We ran r2SCAN+rVV10 on AuAs3 in No. 122 and found that its density is 7.28 g/cm³, its energy above competing phases is 166 meV/atom, its cohesive energy is 3.10 eV/atom and its states at Fermi level is 0.17 per eV per atom.